MgNi2AsO6 (P1), at 300 K | r2SCAN+U | wavenumber below which vibrational modes carry 50% of the heat current: 93 cm⁻¹ | wavenumber below which vibrational modes carry 90% of the heat current: 178 cm⁻¹
Pr2Ti2O7 (P21) | DFT (r2SCAN) (remark: 4f levels left out) | Ps: 25.5 μC cm⁻² | upper limit of the energy barrier to polarisation reversal: 13.3 meV atom⁻¹ | upper bound to the double-well depth of the polar distortion: 10.4 meV atom⁻¹ | upper limit of the intrinsic coercive field: 22.1 MV/cm | E_nonpolar − E_polar: 10.4 meV atom⁻¹